First-principles data

## MnCrO₄ (manganese chromium oxide) [P1̄]
r2SCAN+U results
theoretical density: 5.04 g/cm^3
E_compound − E_competing phases: 17 meV/atom
DOS at the Fermi level: 0.05 per eV per atom

## Cr4NiAs5 [C2]
DFT (r2SCAN) results
theoretical density: 6.58 g/cm^3
energy of cohesion: 3.62 eV atom⁻¹
DOS at the Fermi level: 0.422 per eV per atom